Within r2SCAN, Y at the Σ19 (116)[1-10] symmetric tilt grain boundary in bcc Mo (most stable site, one solute atom per 0.61 nm²) is found to have a shortest Y–Mo interatomic distance involving the solute of 2.76 Å, a QTAIM charge of the Y solute of 1.55 e and a volume of the Voronoi polyhedron around the Y solute of 21.2 Å3.